Simulation summary

Molybdenum at an interstitial site in wurtzite aluminium nitride (P6_3mc, No. 186) (charge state q = 0) was studied in PBEsol (remark: from a small supercell, whose images affect the defect strongly), where its d(Mo–Al) for the 4th–6th nearest Al atoms equals 2.44 Å and its k_stretch(Mo–Al) for the 4th–6th nearest Al equals 7.2 eV/Å².